Calculated properties

## CdPb4S5 (I4/mmm), on the lattice of CdPb4Se5
r²SCAN results
hole mass (harmonic mean over directions): 0.310 m_e